First-principles data

La2Pt4Ga3Si (C222), Hg substituting for Ga (5-fold site), 1 in 9 by r²SCAN -> density of states within about 0.4 eV of the Fermi energy 0.470 states/eV per atom
SnGeO$_{4}$ (C2/m), neutral oxygen vacancy defect (next to 1 Ge and 2 Sn), 36-atom cell, chemical potentials of the pure elements by r²SCAN -> formation energy E$_{f}$ 4.51 eV